Calculated properties

When cobalt replacing aluminum (Co_Al) in w-aluminum nitride (charge 0, spin 2, about Cs symmetry, nucleus: Al with 4 N at 1.88 to 1.90 Å, 3.13 Å from the atom with the most spin, mean of 2 alike) is calculated with r2SCAN on HSE06 geometries (remark: the isotropic part lacks core polarization), the isotropic ²⁷Al HFCC is 1.02 MHz and the axial part b of the aluminum-27 hyperfine interaction (A∥ = A_iso + 2b) is 0.61 MHz.